{"compound": "HfZr₄N₅", "space_group": "I4/m", "method": "MACE-MPA-0 (machine-learned potential)", "elastic constant C44 [GPa]": 103.3, "Poisson's ratio (Hill)": 0.285, "polycrystalline longitudinal sound velocity [km s⁻¹]": 7.127, "polycrystalline transverse sound velocity [km s⁻¹]": 3.909, "Debye characteristic temperature from elastic data [K]": 564.7}
{"compound": "HgBe₃S₂Se₂", "space_group": "P3m1", "method": "SevenNet-0 (machine-learned potential)", "elastic constant C44 [GPa]": 24.62, "Poisson's ratio (Hill)": 0.297, "polycrystalline longitudinal sound velocity [km s⁻¹]": 4.425, "polycrystalline transverse sound velocity [km s⁻¹]": 2.376, "Debye characteristic temperature from elastic data [K]": 297.2}